{"compound": "Ba3Pd3Zn3GaSi2", "space_group": "Cm, monoclinic", "method": "HSE06 hybrid DFT", "remark": "doubtful", "formation energy referenced to the R3m phases of BaPdZnGa and BaPdZnSi [meV per atom]": 2.041}